First-principles data

Q: What does r2SCAN give for the (11-20) face of CuCoS2 (copper cobalt sulfide) [R-3m, No. 166] (5.0-Å-thick slab)?
A: The surface energy is 0.9 J/m².

Q: What does r2SCAN+D3(BJ)-ATM give for the (10-10) surface of Sc2TiB6 [P6/mmm] (18.5 Å film)?
A: The surface energy is 3.3 J/m².

Task: estimate the r2SCAN+D3(BJ) result for Bi2SbSe3 [P-3m1, No. 164].
Answer: lattice constant a 4.170 Å and lattice constant c 23.53 Å

Q: What does HISS give for Y8Cu3Au3Zn2 intermetallic [I4/mmm, No. 139]?
A: The density of states within about 0.4 eV of the Fermi level is 0.487 states/eV per atom.

Q: What does HISS give for the (1 0 0) face of MnFe3Co intermetallic [Imm2, No. 44] (3.6-Å-thick slab) (remark: doubtful)?
A: The work function is 3.6 eV.

Q: What does r2SCAN give for MgCu2SiSSe3 [Cm, No. 8]?
A: The volume is 21 Å³ per atom.

Q: What does LDA give for a (100)-cut slab of KNa2VO4 (potassium sodium vanadium oxide) (approximately 14 Å thick, indexed in the unit cell of the ordered structure)?
A: The electron affinity is 3.0 eV.

Q: What does BEEF-vdW give for LaAl4 intermetallic [I4/mmm, No. 139]?
A: The density of states within about 0.4 eV of the Fermi level is 0.512 states/eV per atom.

Task: estimate the HSE06 result for a neutral C interstitial in Pd5CuSe8 [I-4m2] (28-atom cell).
Answer: density of states within about 0.4 eV of the Fermi level 0.327 states/eV per atom

Q: What does AM05 give for the (1 1 0) face of CoPt5Ni4 intermetallic [P4/mmm, No. 123] (3.8-Å-thick slab)?
A: The density of states within about 0.2 eV of the Fermi level is 1.730 states/eV per atom, the spin polarisation near the Fermi level is -52.49 % and the largest spin moment on one atom is 2.022 μB.

Q: What does HSE06 give for Mg2TeO5 [C2/c, No. 15]?
A: The lattice constant a is 10.37 Å, the lattice constant b is 5.150 Å and the lattice constant c is 7.162 Å.

Q: What does AM05 give for Cu2CdSiS2Se2 [P1, No. 1]?
A: The mean electron effective mass is 0.14 electron masses.

Q: What does r2SCAN give for Nb(Ti) in tetragonal SrTiO3 [I4/mcm, No. 140] (substituted fraction x = 1/8)?
A: The lattice constant a is 5.548 Å, the lattice constant c is 7.879 Å, the mean distance from the doped site to its 6 nearest neighbours is 1.976 Å and the change in volume per atom is 1.233 %.

Task: estimate the r2SCAN result for La(Pd) (q = 0) (site 3 of 3) in Ca3La3Pd4 intermetallic [C2, No. 5] (calculated in a cell of 30 atoms).
Answer: density of states within about 0.4 eV of the Fermi level 0.790 states/eV per atom

Task: estimate the HSE06 result for V(W) (q = 0) (next to 2 Nb and 6 W) in NbW5Mo2 intermetallic [C2/m, No. 12] (24-atom simulation cell, with respect to the elemental phases) (remark: doubtful: it includes the strain energy of another functional's geometry).
Answer: formation energy 4.7 eV

Task: estimate the vdW-DF-cx result for In(Mo) (site 1 of 3) in V3Mo5N8 (vanadium molybdenum nitride) [P-6m2, No. 187] (20% In doping).
Answer: density of states within about 0.4 eV of the Fermi level 0.473 states/eV per atom, spin polarisation near the Fermi level 8.78 %, net spin moment of the cell 0.889 μB and largest spin moment on one atom 0.682 μB

Task: estimate the MACE-MPA-0 (machine-learned potential) result for SrCa4Au2 intermetallic [P21/m, No. 11] (remark: without LO-TO splitting).
Answer: highest zone-center phonon frequency 210 cm⁻¹

Q: What does sX-LDA give for SrBi2O6 (strontium bismuth oxide) [P63/mcm, No. 193]?
A: The calculated widest gap near the Fermi level is 2.401 eV and the calculated gap between filled and empty levels is 2.401 eV.
Experiment gives SrBi2O6 (P-31m) an optical gap of 1.93 eV (diffuse reflectance).

Task: estimate the HSE12 result for the (11-20) face of AgCl (silver chloride) [R3m, No. 160] (8.4-Å-thick slab).
Answer: calculated band gap 3.4 eV
When bulk AgCl (Fm-3m) is measured, the band gap is 3.2 eV (298 K).

Task: estimate the r2SCAN result for Na(Pd) in B2 MnPd [Pm-3m, No. 221] (substituted fraction x = 1/16).
Answer: lattice constant a 3.123 Å, mean distance from the doped site to its 8 nearest neighbours 2.783 Å and change in volume per atom 1.425 %

Q: What does HSE06 give for the (1 0 0) face of AlTiTaO6 (aluminum titanium tantalum oxide) [P42nm, No. 102] (6.9-Å-thick slab)?
A: The surface energy is 1.1 J/m².

Task: estimate the EAM (force field) result for Mg4Au3Cu intermetallic [R-3m, No. 166].
Answer: elastic constant C11 146.7 GPa, elastic constant C12 78.86 GPa, elastic constant C13 51.44 GPa, elastic constant C33 173.6 GPa and elastic constant C44 16.28 GPa

Q: What does PBEsol give for Ni(Ag) in AgInSe2 (silver indium selenide) [R-3m, No. 166] (substituted fraction x = 1/7) (remark: doubtful: the moment doesn't fit the electron count, so bands are partly filled on this k-mesh)?
A: The density of states within about 0.4 eV of the Fermi level is 0.348 states/eV per atom, the spin polarisation near the Fermi level is -0.06 %, the net spin moment of the cell is 1.734 μB and the largest spin moment on one atom is 0.940 μB.

Q: What does BEEF-vdW give for Si(Co) in full-Heusler FeCo2Ga (substituted fraction x = 1/16)?
A: The density of states within about 0.4 eV of the Fermi level is 0.547 states/eV per atom, the spin polarisation near the Fermi level is -30.27 %, the net spin moment of the cell is 40.68 μB and the largest spin moment on one atom is 2.804 μB.